DFT results

[r²SCAN] alpha-Ti₃C₂Si: ρ(300 K) = 19 μΩ cm; vs lab value: resistivity = 22.2 μΩ cm (312 MAX phase, ceramic, 298 K)
[r²SCAN] PtPd2Li (P4/mmm): ρ(300 K) = 12 μΩ cm
[PBEsol] PtMg₂Ba (R3m): ρ(300 K) = 35 μΩ cm
[PBEsol] Ba (Im-3m), ε_biax = +1.5% in the (001) plane: ρ(300 K) = 31 μΩ cm; vs lab value: unstrained Ba (Im-3m): resistivity = 36 μΩ cm (293 K)